ordered MgSe<sub>0.2</sub>S<sub>0.8</sub> (space group #139) | AMSET without the carriers' screening of phonons (r2SCAN's bands fitted to HSE06's, with spin-orbit coupling) | Fröhlich scattering fraction for holes in the impurity-free crystal at 300 K: 91 % | AMSET p-type PF_best/PF_worst at 300 K and the optimal doping for the best axis: 3.2 | maximum p-type power factor along the best axis at 300 K from AMSET: 4.8 μW/(cm K²) | AMSET electrical conductivity at 300 K for a hole concentration of 10¹⁹ cm⁻³: 15 S/cm | hole mobility at p = 10¹⁹ cm⁻³ and 300 K (AMSET): 9 cm² V⁻¹ s⁻¹